Computed values

triclinic RbLaVS4 (space group No. 2) was studied in r²SCAN+rVV10, where its magnetisation equals 0.061 T.

Within r²SCAN, Ba2Sr3Mg4 (space group P-3m1) is found to have a magnetisation of 0.024 T and a spin polarisation at Fermi level of 14 %.